Within DFT (r2SCAN), barium palladium rhenium oxide (Ba4PdRe2O12) (C2/m, #12) is found to have an electron density of states mass of 2.5 m_e, an effective density of conduction states at 300 K of 9.8e+19 per cm³, a distance to the next conduction band of 0.13 eV, a hole mass of 5.1 m_e, a hole density of states mass of 6.7 m_e and an effective density of valence states at 300 K of 4.3e+20 per cm³. NbPdGe (Pnma) was studied in DFT (r2SCAN), where its resistivity times mean free path along worst axis equals 23.5 ×10⁻¹⁶ Ω m². Within r²SCAN+rVV10, the Ba-Sr-Ni compound BaSr3Ni (I4mm, #107) is found to have a states at the Fermi level per eV per atom of its element (Ba 5d) of 0.77, a states at the Fermi level per eV per atom of its element (Sr 4d) of 0.52 and a states at the Fermi level per eV per atom of its element (Ni 3d) of 0.14. Within DFT (r2SCAN), Mo5Sb4 (I4/m) is found to have a volume of 19.8 Å³/atom. Within r²SCAN+U, sodium nickel vanadium fluoride (Na2NiVF7) (Imma, #74) is found to have an electron mass (along b) of 25 m_e. Within r²SCAN+U, Y2CoGeO6 (P21/c) is found to have a nearest neighbours (Ge–O) of 1.89 Å, a nearest neighbours (Co–O) of 2.07 Å and a nearest neighbours (Y–O) of 2.24 Å. (NH4)2SrFe(CN)6 (P21/c) was studied in r²SCAN+rVV10, where its electron mass (at 2° from c) equals 3.7 m_e, its electron mass (along b) equals 9.1 m_e and its electron mass (at 2° from the normal to the bc plane) equals 22 m_e. the Zr-Fe-Au compound Zr5FeAu2 (Pbam, #55) was studied in DFT (r2SCAN), where its sizes of spin moments (with spin-orbit coupling, Fe) equals 0.38 μB. Within DFT (r2SCAN), scandium manganese silicide (ScMnSi2) (Pbam, #55) is found to have an elastic constant (C44) of 90.9 GPa, an elastic constant (C55) of 104 GPa and an elastic constant (C66) of 91.2 GPa. Sr2Au3SnGe4 (P-4m2) was studied in DFT (r2SCAN), where its formation energy equals -0.45 eV/atom. Within r²SCAN+rVV10, Pd3IrSe8 (R-3m) is found to have a formation energy of -0.30 eV/atom. rubidium copper plutonium telluride (RbCuPuTe3) (Cmcm, #63) was studied in r²SCAN+rVV10, where its mean Bader charge (Rb) equals 0.80 e, its mean Bader charge (Cu) equals 0.19 e, its mean Bader charge (Pu) equals 1.60 e and its mean Bader charge (Te) equals -0.86 e. potassium silver tin chloride (K2AgSnCl8) (P-1, #2) was studied in r²SCAN+rVV10, where its volume equals 28.4 Å³/atom. Within DFT (r2SCAN), HfZr2IrAu2In3 (Amm2, #38) is found to have a plasma frequency of 2.46 eV, a rms Fermi velocity of 3.19 ×10⁵ m/s, a resistivity times mean free path of 27.6 ×10⁻¹⁶ Ω m², a lowest plasma frequency of 1.50 eV, a highest plasma frequency of 3.67 eV and a resistivity times mean free path along best axis of 12.1 ×10⁻¹⁶ Ω m². the Y-Cu-Zn compound YCu2Zn2 (I4/mmm, #139) was studied in DFT (r2SCAN), where its nearest neighbours (Cu–Cu) equals 2.39 Å, its nearest neighbours (Cu–Zn) equals 2.48 Å and its nearest neighbours (Y–Cu) equals 3.01 Å. BaZnO2 (barium zincate) (R-3m, #166) was studied in r²SCAN shifted to the HSE06 gap, where its refractive index at 589 nm (across c) equals 1.74 and its refractive index at 589 nm (along c) equals 1.90.